Computed values

According to HSE06 at r²SCAN's lattice, the Oᵢ–C_{Al} complex in sapphire (aluminum oxide) (defect charge +2, C1 point symmetry) has a mean C–O distance (defect C to 3 O neighbours) of 1.383 Å and a bond length r(O–O) in the defect center of 1.399 Å.
At the PBEsol at r²SCAN's lattice level, the point defect Cᵢ in monoclinic zirconium dioxide in No. 14 (defect charge +4, C1 point symmetry) (remark: the structure may be metastable in r2SCAN) shows a mean C–O distance (defect C to 3 O neighbours) of 1.290 Å.
According to RPBE at r²SCAN's lattice, interstitial C in β-Ga2O3 in C2/m (charge +4, Cs symmetry) (remark: further local modes may be missing) has a mean C–O distance (defect C to 3 O neighbours) of 1.304 Å.
At the HSE06 at r²SCAN's lattice level, the P_{Si}–C_{Si} complex in α-quartz silicon dioxide in No. 154 (defect charge +1, C1 point symmetry) shows a mean C–O distance (defect C to 3 O neighbours) of 1.275 Å and a smallest bond length r(P–O) at the defect centre of 1.459 Å.
At the RPBE at r²SCAN's lattice level, the Sr_{Hf}–C_{O} complex in m-hafnia (charge state +4, 3-fold coordinated O site, C1 symmetry) shows a mean C–O distance (defect C to 3 O neighbours) of 1.294 Å.